DFT results

NiZnK$_4$Se$_4$ (C2/m) by TASK → conduction-band effective mass 0.99 mₑ
WHfLi$_2$O$_6$ (R-3) by vdW-DF3-opt2 → conduction-band effective mass 0.69 mₑ
PbThRb$_2$SeS$_3$ (Pm) by HSE06 → conduction-band effective mass 0.72 mₑ
HgPbNaKCl$_6$ (R3) by r2SCAN → conduction-band effective mass 0.70 mₑ
Zr₂SSeTe₂ (R3m) by r²SCAN+rVV10 → conduction-band effective mass 1.02 mₑ
Ga$_7$InSe$_6$S$_2$ (P3m1) by r²SCAN+D3(BJ) → conduction-band effective mass 0.19 mₑ
Ag3NbS2TeSe (Cm) by r2SCAN (remark: doubtful) → conduction-band effective mass 1.19 mₑ
PtPdRb$_4$Se$_4$ (C2/m) by WC → conduction-band effective mass 0.63 mₑ